Computed values

| formula | system | method | remark | stable charge state q at EF = EV (amorphous InGaZn4O7) [e] | stable charge q with the Fermi energy at the amorphous InGaZn4O7 conduction-band edge [e] |
|---|---|---|---|---|---|
| C_O with added H near the a-HfO2/a-InGaZn4O7 interface | 0.2 Å into the amorphous HfO2 from interface 1 | r2SCAN | one site in one model; shallow levels aren't counted; the passivant doesn't stay bonded at the defect; includes a wider rearrangement of the stack | 7 | 5 |